At the PET-MAD-S 1.6 (machine-learned potential) level, Al₂B₃N₅ [C2] shows a formation energy per atom of -1.22 eV atom⁻¹.
At the rev-vdW-DF2 level, In₂NP [P-3m1] shows a formation energy per atom of 0.36 eV atom⁻¹.
At the MS2 level, Cd₂ZnSeTe₂ [P3m1] (remark: doubtful: it includes the strain energy of another functional's geometry) shows a formation energy per atom of -0.43 eV atom⁻¹.
According to r²SCAN, Pt₃NiGeSi₃ [Pm] has a formation energy per atom of -0.58 eV atom⁻¹.